tetragonal O$_{5}$Ti$_{4}$ in No. 87, $\mathrm{Ag_{Ti}}$, 1 in 16 / PBEsol / density of electronic states g(E) within roughly 0.4 eV on either side of the Fermi level: 0.381 states/eV per atom
D024 Pt$_{3}$Ti, $\mathrm{Lu_{Ti}}$ (site 2 of 2), 1 in 8 / PBEsol / density of electronic states g(E) within roughly 0.4 eV on either side of the Fermi level: 0.472 states/eV per atom
cubic Fe$_{4}$ScTa in No. 216, $\mathrm{Zr_{Ta}}$, 1 in 4 / MS-B86bl / density of electronic states g(E) within roughly 0.4 eV on either side of the Fermi level: 0.652 states/eV per atom / spin polarization near the Fermi level: -2.48 % / total spin magnetic moment of the cell: 26.74 μB / maximum local spin moment: 2.094 μB
tetragonal AlCuTi$_{4}$ in No. 123, $\mathrm{Al_{Cu}}^{0}$, 24-atom cell / PBEsol / density of electronic states g(E) within roughly 0.4 eV on either side of the Fermi level: 0.997 states/eV per atom
monoclinic V$_{4}$W$_{3}$ in No. 12 / r²SCAN / density of electronic states g(E) within roughly 0.4 eV on either side of the Fermi level: 0.969 states/eV per atom
orthorhombic Se$_{4}$TaW in No. 51, $\mathrm{W_{Se}}^{0}$ (next to 2 Ta and 1 W), 24-atom cell / r2SCAN+rVV10 / density of electronic states g(E) within roughly 0.4 eV on either side of the Fermi level: 0.292 states/eV per atom
trigonal B$_{6}$NbTa$_{2}$ in No. 162, $\mathrm{V_{B}}^{0}$, 27-atom cell / rMS-RPBEl / density of electronic states g(E) within roughly 0.4 eV on either side of the Fermi level: 0.267 states/eV per atom
monoclinic NbRh$_{5}$Zr$_{6}$ in No. 12, $\mathrm{Ti_{Zr}}$ (next to 2 Nb and 6 Rh), 1 in 12 / HSE06 / density of electronic states g(E) within roughly 0.4 eV on either side of the Fermi level: 0.570 states/eV per atom